ordered Cd0.75Zn0.25S (#215)
functional: PBEsol
computed width of the largest electronic gap close to E_F: 1.206 eV
computed energy gap between occupied and unoccupied states: 1.206 eV

Pd4S (#114), Se incorporated on the S sublattice (Se(S)), substitution level 1/8
functional: r²SCAN
density of states within about 0.4 eV of the Fermi energy: 0.547 states/eV per atom